Simulation summary

With r²SCAN+rVV10, we obtain for KSrScBr6 (space group P-31c, no. 163) a minimum Sc–Br interatomic distance of 2.66 Å, a minimum Sr–Br interatomic distance of 3.03 Å and a minimum K–Br interatomic distance of 3.23 Å.
Calculations on MgMn4Si8O22 (space group P1, no. 1) with r²SCAN+U yield an EFG Vzz (Mg) of 1.36 ×10²¹ V/m², a magnesium electric field gradient (EFG) asymmetry parameter of 0.74, a Mg quadrupolar coupling magnitude of 6.55 MHz and a highest ν_NQR(Mg) of 1.81 MHz.